DFT results

A N dopant on an O site complexed with F at an interstitial site ($\mathrm{N_{O}}$–$\mathrm{F_{i}}$) in alpha-quartz SiO$_2$ (space group P3$_2$21) (charge -1, C1 symmetry, atom: the defect's F, with 1 Si as neighbours) was studied in r2SCAN, where its ω$_E$ (stiffest axis, all other atoms clamped) equals 531 cm^-1, its Einstein wavenumber along the intermediate principal axis (all other atoms fixed) equals 330 cm^-1 and its lowest principal Einstein frequency of the atom with the rest of the lattice held fixed equals 251 cm^-1.
B on Si's site next to Te on Si's site in diamond cubic Si (space group Fd-3m) (charge +1, C3v symmetry, atom: the defect's B, with 3 Si and 1 Te as neighbours) was studied in r2SCAN, where its ω$_E$ (stiffest axis, all other atoms clamped) equals 587 cm^-1, its Einstein wavenumber along the intermediate principal axis (all other atoms fixed) equals 582 cm^-1 and its lowest principal Einstein frequency of the atom with the rest of the lattice held fixed equals 394 cm^-1.